Simulation summary

Mo5W4 in #164 | HSE06 | density of states within about 0.2 eV of the Fermi level: 0.399 states/eV per atom
Ba5CaSi2O2 in #44 | PBEsol | energy of formation: -1.31 eV/atom
Hf2GaC in #160 | PBEsol | bulk modulus: 146 GPa
HfZr2GeO8 in #35, lattice fixed to that of HfTi2GeO8 | r2SCAN | calculated smallest direct gap: 3.458 eV
Ti2MoAl in #123 | PBEsol | elastic constant C13: 99.74 GPa | elastic constant C33: 210.6 GPa | elastic constant C44: 53.18 GPa | Drude plasma energy (mean over directions): 4.213 eV | Drude plasma energy (in the basal plane): 4.534 eV | Drude plasma energy (along c): 3.484 eV
CoMo3 in #71 | r2SCAN | volume: 14.7 Å³/atom
CdI2-type SiS2 in P-3m1, +0.75% uniaxial strain along [11-20] | r²SCAN+D3(BJ) | lowest optical phonon at the zone centre (negative if imaginary): 239.7 cm⁻¹
ScRhPt2 in #123, uniaxial [100] strain of +1% | HISS (remark: without LO-TO splitting) | top optical phonon: 251 cm-1
MgSnSbBi in #160 | PBEsol | elastic Debye temperature: 121.8 K
Ga4PAs2Sb in #160 | r2SCAN | volume: 23.6 Å³/atom
TiHf2 in #65 | r2SCAN | energy of formation: 0.16 eV/atom
Cu3HgAl8 in #221 | PBEsol | shear modulus (Hill average): 41.95 GPa | Young's modulus (Hill average): 109.9 GPa | Poisson's ratio (Hill average): 0.310 | longitudinal speed of sound in a polycrystal: 5.501 km/s | transverse speed of sound in a polycrystal: 2.885 km/s | elastic Debye temperature: 376.1 K
ZrNb2TaS8 in P3m1 | HSE06+D3(BJ) | calculated band gap: 0.00 eV
SrHOBr in P63mc | PBEsol | lowest optical phonon at the zone centre (negative if imaginary): 34.31 cm⁻¹ | mean electronic relative permittivity: 3.128 | long-wavelength refractive index (mean over directions): 1.769 | birefringence (extraordinary less ordinary index): -0.010
SrPtZn2Si in I4mm | PBEsol (remark: without LO-TO splitting) | top optical phonon: 341 cm-1
WMo8 in #139, +1.2% biaxial strain parallel to (100) | PBEsol | volume: 15.6 Å³/atom
Ga4AlP2Sb3 in Cm | r2SCAN | mean electron mass: 0.22 m_e
HfPd2 in I4/mmm | WC | energy of formation: -0.83 eV/atom
Sc2Ni2Sn in Cmmm | HSE06 | lowest optical phonon at the zone centre (negative if imaginary): 100.8 cm⁻¹
GeIn2S2Te2 in R3m | HSE06 | density of states within about 0.2 eV of the Fermi level: 0.229 states/eV per atom
BeLi2Cl4 in #121 | r2SCAN | lowest optical phonon at the zone centre (negative if imaginary): 76.11 cm⁻¹ | mean electronic relative permittivity: 2.441 | long-wavelength refractive index (mean over directions): 1.562 | birefringence (extraordinary less ordinary index): 0.007
Ba2Y2LiAg3 in I4mm | SCAN+rVV10 (remark: doubtful: the cell isn't fully relaxed) | volume: 28.1 Å³/atom
LaPtP in P63/mmc, on the lattice of LaPtAs | mBEEF | density of states within about 0.2 eV of the Fermi level: 0.261 states/eV per atom
SnGeS2 in #6 | HSE06 | calculated band gap: 0.43 eV
AgAuCuNbTe4 in P222 | PBEsol | transverse speed of sound in a polycrystal: 1.551 km/s | elastic Debye temperature: 168.1 K
LaIrGa5 in #123 | HSE06 | bulk modulus: 92 GPa
AgSb3S6 in P-1, on the lattice of AgBi3S6 | AM05 | density of states within about 0.2 eV of the Fermi level: 0.487 states/eV per atom
Ca2BN2H in #166 | r2SCAN | mean electron mass: 1.49 m_e
Hf2GeN4 in #122 | r2SCAN | energy of formation: -1.20 eV/atom
Pt2Ni3 in R-3m | PBEsol | net moment: 0.52 μB/atom
SrAuAg in #187 | optB88-vdW | lowest optical phonon at the zone centre (negative if imaginary): 54.92 cm⁻¹
Ga2Te5 in #87, uniaxial [100] strain of +0.75% | r2SCAN | volume: 33.1 Å³/atom